formula & symmetry & method & remark & E_onset (direct absorption, α = 1/μm) [eV] & calculated absorption threshold measured from the band-gap energy [eV] & E_onset (direct absorption, α = 10/μm) [eV] & direct absorption coefficient at 589 nm [per μm] & limiting efficiency of a 0.5-micrometre-thick solar cell based on the direct absorption spectrum [%] \\
\hline
KC2N2I & C2/m, no. 12 & r2SCAN+rVV10 shifted to the HSE06 gap & - & 5.83 & 0.34 & 5.94 & 0.00 & 0.0 \\
BaSe2S & Cc, no. 9 & r2SCAN+rVV10 shifted to the HSE06 gap & - & 2.96 & 0.40 & 3.24 & 0.00 & 4.3 \\
Ho2Cu2O5 (holmium copper oxide) & Pna21, no. 33 & r2SCAN shifted to the HSE06 gap & 4f levels left out & 3.66 & 0.04 & 4.40 & 0.00 & 0.6 \\
Na2Li2B2O5 & Cmcm & r2SCAN shifted to the HSE06 gap & - & 6.89 & 0.63 & 8.08 & 0.00 & 0.0 \\
Ti6Ba2O11N2 & Cm, no. 8 & r2SCAN shifted to the HSE06 gap & - & 3.13 & 0.05 & 3.18 & 0.00 & 3.2 \\
C4H18Cl2CuN10O2 & P-1, no. 2 & r2SCAN+rVV10 shifted to the HSE06 gap & - & 6.16 & 1.79 & 7.24 & 0.00 & 0.0 \\
RbKPaBr6 (rubidium potassium protactinium bromide) & P-31c, no. 163 & r2SCAN+rVV10 shifted to the HSE06 gap & - & 4.78 & 1.37 & 5.86 & 0.00 & 0.1 \\
C4H18B10N2 & C2/c, no. 15 & r2SCAN+rVV10 shifted to the HSE06 gap & - & 3.96 & 0.05 & 4.06 & 0.00 & 0.0 \\
Tl3BiCl6 (thallium bismuth chloride) & P42/m, no. 84 & r2SCAN+rVV10 shifted to the HSE06 gap & - & 3.77 & 0.25 & 4.15 & 0.00 & 0.3 \\
Na3MnCr3O8 (sodium manganese chromium oxide) & R-3m, no. 166 & r2SCAN+U shifted to the HSE06 gap & - & 3.22 & 0.06 & 3.60 & 0.00 & 2.6 \\
K2CdC2O6 & R-3m, no. 166 & r2SCAN shifted to the HSE06 gap & - & 6.04 & 1.44 & 6.60 & 0.00 & 0.0 \\
KLuC2O6 & C2/c, no. 15 & r2SCAN shifted to the HSE06 gap & - & 7.03 & 0.59 & 7.80 & 0.00 & 0.0 \\